Computed values

formula; system; theory; remark; result
atomic H adsorbed on Ir(111) precovered with 5.0 O per nm²; 1.61 nm² cell; rev-vdW-DF2; -; smallest bond length between H of the adsorbate and Ir of the surface 1.60 Å
SiH4 on clean IrO2(110); molecularly adsorbed at 0.83 per nm²; rev-vdW-DF2; "the thin slab distorts; at best metastable, as a reacted form is lower in r2SCAN+rVV10"; shortest H_ads–Ir_surf bond distance 1.64 Å